r2SCAN meta-GGA run on RbAlSbH in P3m1 finished: theoretical band gap = 2.2 eV
HSEsol run on SrMgCo2Si2 in P-3m1 finished: average DOS within approximately ±0.2 eV of the Fermi level = 0.422 states/eV per atom, spin polarisation of the electronic states near the Fermi level = -17.84 %, largest single-site spin moment (m_max) = 1.709 Bohr magnetons
MACE-MPA-0 (machine-learned potential) run on ordered Mg0.2Hg0.6Zn0.2Te in R3m, uniaxial strain ∥ [11-20]: +1.2% finished: lowest zone-centre optic mode frequency (negative when imaginary) = 18.92 cm-1
r2SCAN meta-GGA run on V3Pd2 in I4/mmm, on the lattice of V3Au2 finished: average DOS within approximately ±0.2 eV of the Fermi level = 0.901 states/eV per atom